Calculated properties

[HSE06 hybrid DFT] PtIn2Se4 (space group C2/m): computed band gap = 1.58 eV
[r2SCAN+rVV10] monoclinic molybdenum(IV) oxide: mean voltage with Li down to 0.05 V = 1.39 V, capacity for Li down to 0.05 V = 838 mAh/g, change of volume with Li down to 0.05 V = 93 %